Computed values

compound, symmetry, case, functional, remark, lowest stable charge state [e]
orthorhombic Sb2Se3, -, "substitutional Y impurity at the Sb site, 4c site, 6-fold coordinated by selenium, average site–Se distance 2.95 Å", r²SCAN+rVV10 with HSE06 band edges, a charge may not be stable; the carriers may be the host's own, -2
rutile MgF2, -, substitutional Si impurity at the F site, r²SCAN with HSE06 band edges, a charge may not be stable; a further charge may be stable, -3
GeSi3, P-4m2, "Ir on Ge's site, an ordered alloy", r²SCAN with HSE06 band edges, a charge may not be stable; this method missed its lab check, -1
cubic CaF2, -, substitutional W impurity at the Ca site, DD-RSH-CAM, a further charge may be stable, 0.00
molybdenite (MoS2), P6_3/mmc, substitutional Li impurity at the Mo site, HSE06, a lower state may be missing, -2
3C-SiC, -, substitutional Zr impurity at the C site, DD-RSH-CAM, -, 0.00
C-type Y2O3, -, "substitutional Zn impurity at the Y site, at the 24d position, 6 × O at ⟨d⟩ = 2.28 Å", r²SCAN with HSE06 band edges, the carriers may be the host's own; a charge may not be stable; a further charge may be stable; this method missed its lab check, -3
2H-WSe2, -, substitutional Ni impurity at the W site, DD-RSH-CAM, this method missed its lab check, -2
zincblende GaP, F-43m, substitutional Sb impurity at the Ga site, DD-RSH-CAM, a charge may not be stable, -1
zinc-blende AlP, F-43m, interstitial Cr, r²SCAN with HSE06 band edges, a lower state may be missing; a further charge may be stable, 0.00
2H-MoTe2, P6_3/mmc, substitutional P impurity at the Mo site, DD-RSH-CAM, a charge may not be stable; this method missed its lab check, -2
ordered Hf0.5Zr0.5O2, P2_1, "substitutional Ge impurity at the Zr site, chemically ordered alloy", DD-RSH-CAM, -, -2
ScAl7N8, Cm, "As on N's site, an ordered alloy, on the 2a site with 4 Al neighbours at a mean 1.94 Å", HSE06, a further charge may be stable, 0.00
rhombohedral Sb2Te3, -, B at an interstitial site, DD-RSH-CAM, a lower state may be missing; a further charge may be stable; this method missed its lab check, 0.00
wurtzite BeO, P63mc, S on O's site, HSE06, a further charge may be stable, -2
Al7BN8, Cm, "interstitial Mg, an ordered alloy", DD-RSH-CAM, a lower state may be missing; the guest may have taken a host atom's site; the carriers may be the host's own; a further charge may be stable; this method missed its lab check, 0.00
anatase TiO2, I4_1/amd, substitutional Ce impurity at the Ti site, HSE06, not checked against measurements, 0.00
zinc-blende GaSb, F-43m, C on Ga's site, DD-RSH-CAM, this method missed its lab check, -1
cubic SrTiO3, Pm-3m, Co on Ti's site, DD-RSH-CAM, a further charge may be stable; this method missed its lab check, -3
ordered In0.75Al0.25As, P-43m, "Ti at an interstitial site, chemically ordered alloy", r²SCAN+rVV10 with HSE06 band edges, a lower state may be missing; a further charge may be stable, 0.00
alpha-Si3N4, -, "substitutional As impurity at the N site, 6c site, 3-fold coordinated by silicon, average site–Si distance 1.73 Å", r²SCAN with HSE06 band edges, a further charge may be stable, -2
YAl3N4, Cm, "substitutional Ru impurity at the Y site, chemically ordered alloy", HSE06, a charge may not be stable, -2
hexagonal La2O3, P-3m1, substitutional Gd impurity at the La site, r²SCAN with HSE06 band edges, a further charge may be stable, -1
rhombohedral LaAlO3, R-3c, interstitial Ti, HSE06, a lower state may be missing; a further charge may be stable; this method missed its lab check, 0.00
ordered Ga0.125Al0.875N, Cm, "substitutional Mo impurity at the Ga site, chemically ordered alloy", HSE06, a charge may not be stable, -2
γ-InSe, R3m, "Ge on Se's site, on the 3a site with 3 In neighbours at a mean 2.65 Å", DD-RSH-CAM, a further charge may be stable; a charge may not be stable, -2
MgO, Fm-3m, F at an interstitial site, DD-RSH-CAM, a lower state may be missing; a further charge may be stable; this method missed its lab check, -1
h-BN, P6_3/mmc, Pd at an interstitial site, HSE06, a lower state may be missing; this method missed its lab check, -2
As2Se3, C2/m, Ta at an interstitial site, DD-RSH-CAM, a lower state may be missing; a further charge may be stable; this method missed its lab check, -1
α-GeSe, Pnma, interstitial C, HSE06, a lower state may be missing; a further charge may be stable; this method missed its lab check, -2
diamond (C), -, Cl substitutional, r²SCAN with HSE06 band edges, a charge may not be stable, -2
bixbyite In2O3, Ia-3, "substitutional Mn impurity at the In site, at the 24d position, 6 × O at ⟨d⟩ = 2.19 Å", HSE06, a lower state may be missing; a further charge may be stable; this method missed its lab check, 0.00